Calculated properties

According to MACE-MPA-0 (machine-learned potential), CaAg2GaS4 (I-42m, No. 121) has a volume of 21.3 Å³/atom.